Simulation summary

## Sc<sub>6</sub>CrS<sub>8</sub> (#139)
r2SCAN results
log moment slope with log volume: 0.15
hydrostatic bulk modulus: 93.5 GPa